perovskite InGdO$_3$, (100) surface, 8.8 Å film by PBEsol -> calculated bandgap energy 1.76 eV
Pd2Ni3GeSi3 (space group Amm2), (010) surface, 5.4 Å film by vdW-DF3-opt2 -> density of states N(E) averaged over approximately E$_F$ ± 0.2 eV 0.641 states/eV per atom
Ag$_{10}$LaSr (space group #47), point defect La$_{i}^{0}$, 24-atom cell, from the pure elements by r2SCAN -> formation energy E$_f$ 1.46 eV
Sr2Ag3ZnAl4 (space group C222), Cd substituting for Ag (4-fold site), 1 in 9 by HSE06 -> substitutional energy 0.03 eV
ZrHf$_3$Se$_4$H$_8$ (space group #160) by AM05 (remark: doubtful: the gap is so narrow that the bands may be inverted) -> m$_h$* (harmonic average over directions) 0.051 m₀
Pb$_2$Lu (space group #139) by MS0 -> density of states N(E) averaged over approximately E$_F$ ± 0.2 eV 0.845 states/eV per atom, mean Fermi velocity ⟨v$_F$⟩ 6.662 10⁵ m/s
Cd$_2$MgO$_3$ (space group #36), (100) surface, 10.5 Å film by HSE06 -> mean nearest-neighbour (NN) spacing 2.024 angstrom, z$_{max}$ − z$_{min}$ of the slab's atomic positions 8.503 angstrom, shortest interatomic distance 1.947 angstrom
AgF (space group #194), (10$\bar{1}$0) surface, 5.3 Å film by r²SCAN+SOC (remark: doubtful: this method may have relaxed the cell to another structure than the given one) -> calculated bandgap energy 0.26 eV; vs measured: bulk AgF (phase not stated): band gap 2.8 eV (single crystal, indirect)